| crystal | symmetry | method | remark | mean electron mass [electron masses] |
|---|---|---|---|---|
| NaPS₂ | Cc | TASK | - | 0.93 |
| Hg3Zn2Te5 | Imm2 | r2SCAN+D4 | doubtful: the gap is so narrow that the bands may be inverted | 0.03 |
| MgLa₂SiO₆ | I4/m | DFT (PBEsol) | - | 0.59 |
| Ba₃Mg₃AsN₂H₃ | R3 | DFT (PBEsol) | - | 0.48 |
| KTiO₃ | C2/m | DFT (PBEsol) | - | 1.20 |
| Cu₂ZrCl₆ | R3̄ | DFT (r2SCAN) | doubtful | 1.86 |
| Ca₄ZnO₅ | I4 | PBEsol+U | - | 0.39 |
| Na₂TiTeO₆ | R3̄ | DFT (PBEsol) | - | 0.60 |
| CuHg₂ScSe₄ | I4̄ | hybrid DFT (HSE06) | - | 0.26 |
| Na₂AcLuSe₄ | P2/m | mTASK | - | 0.54 |
| Cs₃AuCl₂ | I4/mmm | N12 | - | 0.47 |
| CsLaTi₂O₆ | C2/m | DFT (r2SCAN) | doubtful | 2.25 |